At the RPBE//r2SCAN+rVV10 level, the reaction Zn(OCH3)* + F* → ZnF(OCH3)(g) at the added Zn atom (originally bonded to 5 F) on ZnF2(110) with one added ZnF2 unit (1.65 nm² cell) (remark: not checked against measurements) shows an energy change on desorption of the etch product of 0.77 eV.

At the LAK on r2SCAN geometries level, an O atom (bonded to 1 Ga and 2 Zn; 2.79 Å from the defect) at an O vacancy with two H 3.6 and 3.9 Å away (charge +2; as one H on metal and a hydroxyl; the missing O was bonded to 1 In and 3 Zn; the metals nearest to the vacant site are Zn at 1.7 Å, Zn at 2.2 Å, Zn at 2.2 Å, In at 2.5 Å and Zn at 3.0 Å) in amorphous phase of In-Ga-Zn-O with 2:1:3 cation stoichiometry (remark: such values missed their lab check; a learned potential made the glass) shows a ¹⁷O NMR quadrupolar coupling parameter C_Q of -3.53 MHz.